DFT results

According to r2SCAN+rVV10, t-ZrO2 (001) on top of fcc Ni (100) (remark: this method missed its lab check) has a static permittivity of the film along the normal of 17.5.
According to r2SCAN+rVV10, cubic LaRh2 (100) on top of TiAl3-type NbGa3 (001) has a work of separation of 3.74 J/m², a shortest distance across of 2.49 Å and a contact potential of -0.76 eV.
At the r2SCAN+rVV10 level, Ga (010)/W-ended WC (0001) shows a work of separation of 3.21 J/m² and a spacing of 2.11 Å.
Experiment gives In on CdTe a Schottky barrier for electrons of 0.69 eV (300 K, n-type; average where reported values spread). At the r2SCAN with HSE06 band edges level, CdTe (001) with an In overlayer (remark: this method failed a lab check: a barrier's change between two contacts on one III–V crystal; this method failed a lab check: a barrier's change between two nitrides or other such compounds on Si or Ge) shows an electron barrier of 0.23 eV and a hole barrier of 1.02 eV.
According to r2SCAN+rVV10, t-HfO2 (101) on top of hexagonal MoS2 (0001) has a work of separation of 0.36 J/m², a shortest distance across of 2.92 Å and an interface dipole of 0.03 eV.
According to r2SCAN+rVV10, Pm-3n Mo3Ge(100) on I4/mmm Ca4P2O(001) (remark: this method failed a lab check: work of separation) has a work of separation of 1.75 J/m².
According to r2SCAN with HSE06 band edges, AlGaN2 (000-1) with a Zn overlayer (remark: this method failed its lab check) has an electron barrier of 2.08 eV and a hole barrier of 2.10 eV.
At the r2SCAN+rVV10 with HSE06 band edges level, hexagonal MoC (10-11)/tetragonal BiOF (001) (remark: this method failed a lab check: a barrier's change between two metals on one substrate) shows a hole barrier of 4.09 eV.
At the r2SCAN+rVV10 with HSE06 band edges level, the tetragonal MgSiAs2 (110)/tetragonal AgAlSe2 (110) heterojunction (remark: not checked against measurements) shows a valence offset (film less substrate) of 0.63 eV and a conduction offset (film less substrate) of 0.07 eV.
At the r2SCAN+rVV10 level, Fm-3m LaSb(100) on F-43m BN(110) shows a shortest distance across of 2.53 Å and an interface dipole of -0.55 eV.
According to HSE06 with spin–orbit coupling, GaN/In0.1875Al0.8125N on Al0.9375Ga0.0625N(0001) has an electron barrier from the first layer into the second of 0.192 eV, a calculated first layer's gap of 3.322 eV and a calculated second layer's gap of 3.616 eV.
At the r2SCAN+rVV10 level, hexagonal Y5Ge3 (10-10) on top of tetragonal Ti4O5 (100) shows a work of separation of 2.40 J/m², a shortest distance across of 2.22 Å and a contact potential of 0.28 eV.
According to r2SCAN+rVV10, orthorhombic HfTe5 (010) on top of hexagonal YSF (0001) (remark: this method failed a lab check: work of separation) has a work of separation of 0.31 J/m².
According to r2SCAN+rVV10, HfO2 (011) (Pbca) on top of monoclinic Lu2WO6 (100) has a work of separation of 2.01 J/m², a shortest distance across of 1.97 Å and an interface dipole of 0.61 eV.
At the r2SCAN+rVV10 with HSE06 band edges level, the orthorhombic RbO (001)/cubic GeTe (110) heterojunction shows a valence offset (film less substrate) of -0.45 eV and a conduction offset (film less substrate) of 2.77 eV.
According to r2SCAN with HSE06 band edges, the interface between SnTi and a-HfO2 (remark: a learned potential made the glass; doubtful) has a hole barrier of 4.10 eV.